{"compound": "AlMe3 adsorbed on bare rutile TiO2(110)", "system": "not dissociated, surface concentration 0.87E14 cm-2", "method": "r2SCAN+rVV10", "remark": "not checked against measurements; partly dissociated, with a bond stretched by over 18%; depends on the slab's thickness; at best metastable, as a reacted form is lower in r2SCAN+rVV10", "E_ad with ½ E(Al2Me6) as the gas-phase reference [eV]": -1.00}
{"compound": "added Pb atom in organosilicate glass (SiCOH), methyl-to-silicon ratio 2:3", "system": "ε_F = E_g/2, referenced to the VBM", "method": "DD-PBE0 on r2SCAN geometries", "remark": "not checked against measurements; the glass is a bond-switching model; a higher charge may be more stable", "most stable charge state [e]": 1}
{"compound": "CH2CC adsorbed on Al-terminated RuAl(100) precovered with 1.9 tmm per nm²", "system": "1.07 nm² cell, tmm: trimethylenemethane", "method": "optB88-vdW//rev-vdW-DF2", "remark": "the same calculation in rev-vdW-DF2 missed its lab check on clean surfaces", "formation energy referenced to gas-phase CH₄ and H₂ [eV]": 4.10, "change in adsorbate binding energy from the clean surface (positive = weakened, negative = strengthened) [eV]": -0.02}
{"compound": "non-crystalline InGaZnO₄", "system": "O atom (bonded to 2 In and 1 Ga; 3.91 Å from the defect) at interstitial H (charge -1; as H on metal; nearest metals In at 1.9 Å, In at 2.0 Å, Zn at 3.3 Å, Zn at 3.3 Å and Ga at 3.3 Å)", "method": "LAK on r2SCAN geometries", "remark": "such values missed their lab check; a learned potential made the glass; usually not the lowest form at this charge", "electric quadrupole coupling constant C_Q of the O-17 nucleus [MHz]": -4.69}
{"compound": "tetragonal tungsten disilicide (WSi₂)", "space_group": "I4/mmm", "system": "C11b-type structure, isotropic in-plane tensile strain in (110), perpendicular lattice spacing optimized", "method": "RPBE", "remark": "not checked against measurements; in r2SCAN an instability sets in before the peak", "theoretical strength σ_th under biaxial loading (first maximum of true stress vs. strain) [GPa]": 32.7, "biaxial engineering strain ε_peak corresponding to the peak stress [%]": 14}
{"compound": "SnH₃⁺ + SH + 2e⁻ channel in electron ionization of gas-phase SnH₃(SH)", "method": "PBE0-D3(BJ)//ωB97X-D3(BJ)", "remark": "not checked against measurements", "0 K thermochemical threshold energy [eV]": 10.70}
{"compound": "amorphous mixed oxide of indium, gallium and zinc in the atomic proportions 1:1:4", "system": "Zn atom (bonded to 4 O; 3.86 Å from the defect) at an O vacancy (charge 0; the missing O was bonded to 1 Ga and 3 Zn; nearest metals Zn at 1.5 Å, Ga at 1.6 Å, Zn at 2.2 Å, Zn at 2.6 Å and Zn at 2.8 Å)", "method": "DFT (r2SCAN)", "remark": "such values missed their lab check; a learned potential made the glass; includes a lasting rearrangement of the glass", "⁶⁷Zn quadrupolar coupling constant C_Q [MHz]": 10.6, "asymmetry parameter η of the electric field gradient tensor": 0.61}
{"compound": "gas-phase reaction SeCl(OSiMe3) → SeCl + OSiMe3", "method": "a collision-limit estimate on ωB97M-V//PBE0-D3(BJ)", "remark": "not checked against measurements", "upper-limit estimate of log10(k_∞ / s⁻¹) at T = 200 °C": -11.9, "upper-limit estimate of log10(k_∞ / s⁻¹) at T = 300 °C": -6.6, "upper-limit estimate of log10(k_∞ / s⁻¹) at T = 400 °C": -2.9}